crystal & space group & case & theory & N(E) within ~0.2 eV of EF [states/eV per atom] & strain energy per atom [meV atom⁻¹] & average in-plane normal stress (+ tensile, − compressive) [GPa] \\
\hline
Al3CuCo & No. 156 & +1% isotropic strain within the (11-20) plane & GGA-PBEsol & 0.279 & 2.351 & 2.734 \\